First-principles data

InBP2 [#160], germanium-on-indium substitution (site 2 of 2), on 1 of 8 sublattice sites by HSE06 => mean density of states in a window of roughly ±0.4 eV centred on E_F 0.102 states/eV per atom
Pb3MgS3Se [#160] by HSE06 => calculated maximum gap around the Fermi energy 0.741 eV, calculated HOMO-LUMO energy gap ΔE_HL 0.741 eV
PdCo13 [#8], neutral missing cobalt atom (site 1 of 13), 42-atom cell, Pd-rich growth conditions by r2SCAN => ΔE_f 1.82 eV
SnCu2Sr [#194] by rev-vdW-DF2 => incompressibility 50 GPa
Mo2STe3 [#31], two-dimensional structure, layer number N = 1 by mTASK (remark: doubtful) => hole conductivity effective mass (directional harmonic mean) 1.062 m₀
Co2Y2Mg3 [#65], neutral missing yttrium atom, 35 atoms per supercell, pure elements as reference by GAM (remark: doubtful: it includes the strain energy of another functional's geometry) => ΔE_f 2.24 eV
SnGe11 [#8], antimony-on-tin substitution, on 1 of 4 sublattice sites by PET-OMat-S (machine-learned potential) => substitution energy E_sub 0.16 eV
AlRuTi6C4 [#187], tin-on-aluminum substitution, on 1 of 4 sublattice sites by r2SCAN => lattice parameter along the a axis 3.055 Å, lattice constant c 18.24 Å, average of the 12 shortest interatomic distances from the doping site 2.986 Å, ΔV_atom/V_atom 0.530 %
Sn3Ge5Se5Te3 [#6], neutral missing germanium atom (site 1 of 5), 32-site supercell by HSE06 => calculated HOMO-LUMO energy gap ΔE_HL 0.000 eV
MoTi2ZrN2 [#10], boron-on-nitrogen substitution (next to 4 Ti and 2 Zr), on 1 of 8 sublattice sites by HSE06 => mean density of states in a window of roughly ±0.4 eV centred on E_F 0.396 states/eV per atom
RhTaZr2 [#123], (110) face, 4.6 Å thick film by HSE06 => mean density of states in a window of roughly ±0.2 eV centred on E_F 0.820 states/eV per atom
PdCa2 [#157] by r2SCAN => mean density of states in a window of roughly ±0.4 eV centred on E_F 0.461 states/eV per atom
Al4Ga4NP7 [#1], cadmium-on-gallium substitution (site 1 of 4), on 1 of 8 sublattice sites by r2SCAN => calculated maximum gap around the Fermi energy 0.292 eV
Cs2RuO2Cl4 [I4/mmm], (101) surface, 11.6 Å film by MS-PBEl => calculated min. direct gap 1.981 eV
MnBr2 [P63mc], sheet, 1 layer by PBEsol+DMFT => largest screened d-shell local moment in the paramagnetic phase 4.869 μB, largest unscreened (instantaneous) d-shell local moment 4.882 μB
ZrRb2Cl2I4 [#12], (001) face, 12.8 Å thick film by r2SCAN => surface energy 0.06 J/m²
In2Pd3Sb [#63] by r2SCAN+SOC (remark: doubtful: it includes the strain energy of another functional's geometry) => formation energy -0.51 eV/atom
GaSc4N5 [#71], (010) face, 8.9 Å thick film by LDA => ionisation energy 3.94 eV
RbPS3 [#71], (110) face, 16.1 Å thick film by r2SCAN => conduction band minimum below the vacuum level 3.18 eV
BiCuCa [#186] by PBEsol => lattice parameter along the a axis 4.590 Å, lattice constant c 7.543 Å
PtMo4Ta5 [#123], (101) face, 12.6 Å thick film by HISS => calculated band gap 0.00 eV
CuPt2SrSi2 [#164] by HSE06 => mean density of states in a window of roughly ±0.2 eV centred on E_F 0.274 states/eV per atom
TaTlSe3 [#62], (010) face, 5.4 Å thick film by PBEsol => surface energy 0.41 J/m²
BeCd2SeTe2 [I-4m2], (100) surface, 4.2 Å film by PBEsol => calculated min. direct gap 1.708 eV
Cs2SrSn2Se4 [C2/m], (010) surface, 8.5 Å film by r2SCAN+D3(BJ)-ATM (remark: doubtful: the cells may differ in a second way, such as a distortion that only some of them made, so their differences needn't come from the stated change) => conduction band minimum below the vacuum level 2.61 eV
TaNbMo2S7Se [Cm] by rev-vdW-DF2 => mean density of states in a window of roughly ±0.4 eV centred on E_F 0.516 states/eV per atom, energy of mixing ΔE_mix (reference states: Ta2Mo2S7Se and Nb2Mo2S7Se, both in space group Cm) 0.824 meV per atom
In4Ag2PdLa [#166] by OFR2 (remark: doubtful: it includes the strain energy of another functional's geometry) => formation energy -0.35 eV/atom
Pd3Sc2Mg [#123] by HSE06 => mean atomic volume 17.4 Å3/atom
B19 PdTi, (100) face, 11.3 Å thick film by PBEsol => work function φ 4.25 eV
SrN [#12], (001) face, 19.9 Å thick film by BEEF-vdW (remark: doubtful: it includes the strain energy of another functional's geometry) => surface energy 0.53 J/m²
USiSe [#139], (100) face, 3.9 Å thick film by PBEsol => mean density of states in a window of roughly ±0.2 eV centred on E_F 2.295 states/eV per atom, DOS spin polarization near E_F 82.80 %, maximum site-projected spin moment 1.732 μB
Cu3SrBa2As3 [#155] by MS2 => mean density of states in a window of roughly ±0.4 eV centred on E_F 0.263 states/eV per atom